methyl-functionalized amorphous SiO2 (model of SiOCH) with 2.8 Si-CH3/nm² and 1.4 OH/nm², reaction AcOH → OAc* + H* (by O-H scission, opening one of the surface's Si-O bonds; AcOH = acetic acid), 1.45 nm² cell by optB88-vdW//r2SCAN+rVV10 (remark: r2SCAN+rVV10 missed its lab check on barriers; one patch of a glass that a learned potential made; the slab may have a lower form) => ETS relative to the separated reactants 0.70 eV
an isolated pair of neutral V and Kr atoms, lowest electronic state found, spin-unrestricted by scalar-relativistic Hartree-Fock (remark: unlike r2SCAN's) => Nα − Nβ at R = 0.25 Å 3, Nα − Nβ at R = 0.35 Å 3, Nα − Nβ at R = 1 Å 5, Nα − Nβ at R = 1.2 Å 5, Nα − Nβ at R = 1.3 Å 5, Nα − Nβ at R = 1.6 Å 3
MgO, sulfur on the oxygen site, net spin 1 μB at charge +1 and 0 μB at charge 0 by DFT (r2SCAN) (remark: such values missed their lab check) => effective vibrational energy ħΩ of the charge +1 state along the +1/0 configuration coordinate 47 meV, E_rel (q = 0, from the q = +1 geometry) 0.78 eV, Huang-Rhys parameter for charge state 0, from the relaxed geometry of charge state +1 11, effective vibrational energy ħΩ of the charge 0 state along the +1/0 configuration coordinate 58 meV, free-to-bound emission linewidth at 0 K (electron capture in charge state +1) 0.59 eV
clean amorphous InGaZnO4 surface, C atom (in C6H15InN; bonded to 2 H, C and In) of reacted (3-dimethylaminopropyl)dimethylindium (split into C6H15InN (on O) and CH3 (on In)), coverage 0.86 per nm² by r2SCAN ΔSCF on r2SCAN+rVV10 geometries (remark: not checked against measurements; one small patch, and a learned potential made the glass; other products may be lower) => core-level C 1s binding-energy shift (relative to C bonded to 2 H, C and In in gaseous InMe2(dmp)) 0.82 eV, initial-state part of the C 1s shift (relative to C bonded to 2 H, C and In in gaseous InMe2(dmp)) 1.81 eV, final-state (screening) part of the C 1s shift (relative to C bonded to 2 H, C and In in gaseous InMe2(dmp)) -0.99 eV
Si-doped tetragonal ZrO2 (P42/nmc) with 6.25% of the cation sites substituted, clamped to the polar phase's (001) plane at +1% biaxial strain, in its own lowest orientation, one quasi-random Zr30Si2O64 cell by DFT (PBEsol) (remark: not checked against measurements; the tetragonal cell is distorted, and is tetragonal only on average) => mean electronic dielectric constant 5.32
reaction ZrBr4* → ZrBr3* + Br* on Si-terminated ZrSi2(021) (axes c < a < b) by r2SCAN+rVV10//rev-vdW-DF2 (remark: this method puts whole depositions too far uphill) => reaction energy for separately adsorbed reactants and products -0.97 eV
gas-phase dissociative electron attachment e⁻ + NiCl2(SMe2) → NiCl2⁻ + Me2S by B2GP-PLYP-D3(BJ)//ωB97X-D3(BJ) (remark: not checked against measurements) => thermodynamic energy threshold E_thr at 0 K -2.27 eV
gas-phase reaction ScCp2(iBu) → ScCp2 + iBu by PBE0-D3(BJ) (remark: not checked against measurements) => bond dissociation energy at 298 K (as an enthalpy) 239.3 kJ mol⁻¹, reaction entropy at a temperature of 298 K and a pressure of 1 bar 230 J/(mol K)